formula; space group; system; functional; result
(100)-oriented tetragonal CuZnAl4 surface; I422, No. 97; 9.3-Å-thick slab; PBE; surface energy 0.99 J/m2
Ba3LaAs2; Immm; (100) surface, 7.0 Å film; r2SCAN; work function 2.35 eV
monoclinic SnSiO4; P21, No. 4; neutral O vacancy (site 3 of 4), 24-atom simulation cell; HSE06; "calculated widest gap near the Fermi level 3.031 eV; calculated gap between filled and empty levels 3.031 eV"
orthorhombic Sr2ZnBi2; Ibam, No. 72; La atom occupying a Sr lattice site, 12.5% La doping; PBE; "lattice constant a 7.027 Å; lattice constant b 13.91 Å; lattice constant c 6.962 Å; mean distance from the doped site to its 8 nearest neighbours 3.381 Å; change in volume per atom -1.145 %"